{"formula": "trigonal Ba₃O₆RuSb₂", "sg": "P3̄m1, no. 164", "xc": "CHGNet 0.3.0 (machine-learned potential)", "average volume per atom [Å^3/atom]": 18}
{"formula": "tetragonal Mo₇Pt", "sg": "P4/mmm, no. 123", "xc": "SevenNet-0 (machine-learned potential)", "formation energy [eV atom⁻¹]": -0.1}
{"formula": "CsHgTlCl6", "sg": "P312", "case": "+3% uniaxial strain along [11-20], other dimensions held", "xc": "HSE06", "calculated energy band gap [eV]": 3.3}
{"formula": "cubic RhTa", "sg": "Pm3̄m, no. 221", "xc": "LAK", "average volume per atom [Å^3/atom]": 17}
{"formula": "trigonal CsKSeTe", "sg": "P3m1, no. 156", "case": "+2.4% uniaxial strain along [11-20], other dimensions held", "xc": "HSE06", "electron effective mass [m_e]": 0.36}
{"formula": "rhombohedral CsF₆Fe", "sg": "R3̄, no. 148", "xc": "PBEsol", "magnetization M [μB/atom]": 0.4}
{"formula": "tetragonal InN₂Zr", "sg": "P4/mmm, no. 123", "xc": "PBEsol", "elastic-constant Debye temperature TD [K]": 457.4}
{"formula": "orthorhombic scandium disilicide", "sg": "Cmcm, no. 63", "xc": "PBEsol", "bulk elastic modulus [GPa]": 100}
{"formula": "orthorhombic Ag₅Pt₅Sn₂", "sg": "Pmmm, no. 47", "xc": "SevenNet-0 (machine-learned potential)", "remark": "without LO-TO splitting", "top zone-centre optical mode [1/cm]": 150}
{"formula": "Sr5Bi2OTe", "sg": "P4/mmm", "xc": "HSE06", "calculated energy band gap [eV]": 1.4}
{"formula": "triclinic Ag₂GeMgSe₄", "sg": "P1, no. 1", "xc": "MS1", "photon energy at which the absorption coefficient reaches 10 μm⁻¹ [eV]": 1.642, "optical reflectivity at a wavelength of 589 nm [%]": 24.10, "refractive index at 589 nm": 2.712, "extinction coefficient at 589 nm": 0.716, "refractive index at 193 nm": 2.233, "extinction coefficient at 193 nm": 1.775}
{"formula": "monoclinic Al₄As₆Ga₃InN₂", "sg": "Cm, no. 8", "xc": "r2SCAN", "formation energy [eV atom⁻¹]": -0.4}
{"formula": "orthorhombic Co₆RhRu", "sg": "Pmm2, no. 25", "case": "+2% biaxial strain in the (001) plane, other dimensions held", "xc": "PBEsol", "average nearest-neighbour interatomic distance [Å]": 2.485, "min. Rh–1NN distance [Å]": 2.557, "maximum distance from Rh to its first-shell neighbors [Å]": 2.601}
{"formula": "orthorhombic FeGe₂Nb", "sg": "Pmmn, no. 59", "case": "spins parallel", "xc": "OFR2", "magnetization M [μB/atom]": 0.7}
{"formula": "monoclinic Al₄CuNi₂", "sg": "C2/m, no. 12", "xc": "HSEsol", "average volume per atom [Å^3/atom]": 13}
{"formula": "orthorhombic Ca₅Ga₂P₄", "sg": "Cmce, no. 64", "xc": "r2SCAN", "unit-cell parameter a [Å]": 5.623, "lattice constant b [Å]": 13.03, "lattice parameter c [Å]": 16.36, "crystallographic density Dx [g/cm³]": 2.571, "average nearest-neighbour interatomic distance [Å]": 2.604, "min. P–1NN distance [Å]": 2.442}